Simulation summary

r2SCAN+rVV10 gives a bilayer of GaSe-type Ga2SeTe (Te-Ga-Ga-Se from the bottom) on SnSe2 in AbC AbbA stacking (sites lettered from the bottom, anions in capitals, strained to a common lattice) (remark: not checked against measurements; rough, as the gap is nearly or fully closed) a Γ-point valence band edge referenced to the upper vacuum level of -5.509 eV, a proportion of the valence-band-edge state localised in layer 1 from the bottom of 0.00 %, a proportion of the valence-band-edge state localised in layer 2 from the bottom of 100 %, a M-valley conduction band edge E$_c$ relative to the vacuum level on the upper side of -5.458 eV, a CBM weight on layer 1 from the bottom of 95 % and a CBM weight on layer 2 from the bottom of 5 %. r2SCAN+rVV10 gives a bilayer of HfSSe (Se-Hf-S from the bottom) on SnS2 in AbC BaC stacking (sites lettered from the bottom, anions in capitals, strained to a common lattice) (remark: not checked against measurements) a Γ-point valence band edge referenced to the upper vacuum level of -6.095 eV, a proportion of the valence-band-edge state localised in layer 1 from the bottom of 0.00 %, a proportion of the valence-band-edge state localised in layer 2 from the bottom of 100 %, a M-valley conduction band edge E$_c$ relative to the vacuum level on the upper side of -5.197 eV, a CBM weight on layer 1 from the bottom of 98 % and a CBM weight on layer 2 from the bottom of 2 %.